{"formula": "rutile tin(IV) oxide", "case": "cadmium atom occupying a tin lattice site (Cd_Sn), M_tot = 3 μ_B at q = +1, M_tot = 2 μ_B at q = 0, metastable state at q = 0", "xc": "DFT-HSE06", "remark": "from an extrapolated curve; such barriers missed their lab check, and real ones can be far lower", "classical electron capture barrier at charge +1 from the configuration coordinate diagram [eV]": 0.98}
{"formula": "amorphous Si3N4 with 4.3 NH2 and 4.3 NH per nm²", "case": "etch step (*N)3Si(OH) + H2O(g) → (*N)2Si(OH)2 + *NH (H2O breaking the Si-N back bond), at the Si that starts bonded to O at 1.65, N at 1.73, N at 1.78 and N at 1.79 Å, whose 1.79 Å bond breaks, 1.16 nm² cell", "xc": "r²SCAN+rVV10", "remark": "one patch of a glass that a learned potential made; one site of one small amorphous model; the surface is metastable, as it has a lower form", "slab HOMO energy vs. vacuum before the reaction step [eV]": -4.58, "lowest unoccupied orbital energy of the initial slab on the absolute vacuum scale [eV]": -0.79, "change Δp in the outward component of the cell's electric dipole moment from the starting surface to the activated complex [e Å]": -0.13, "Hirshfeld partial charge on the reacting nitrogen in the transition state [e]": -0.32}
{"formula": "layer-doped Pca21 HfO₂ (Y cation fraction 12.5%, adjacent cation planes parallel to the ab plane filled in succession, charge compensated by vacancies on 3.12% of the O sublattice)", "case": "Hf₂₈Y₄O₆₂ cell at zero stress, coherent polarization reversal via the tetragonal structure", "xc": "DFT-r2SCAN", "remark": "the same calculation in r2SCAN+rVV10 missed its lab check; a more distorted form of the stress-free polar phase is lower; real films switch at far lower fields", "homogeneous-switching coercive field from the path's steepest slope, forward [MV/cm]": 10.6, "intrinsic coercive field for backward switching, from the steepest slope of the energy path [MV/cm]": 7.6}
{"formula": "titanium diboride", "sg": "P6/mmm, hexagonal", "case": "AlB₂ prototype, fully relaxed shear in the (0001)[21̄1̄0] slip system", "xc": "DFT-r2SCAN", "minimum phonon frequency over q-points commensurate with a small supercell at a shear strain of 24.5% (excluding acoustic modes at Γ, imaginary given as negative) [THz]": 2.05}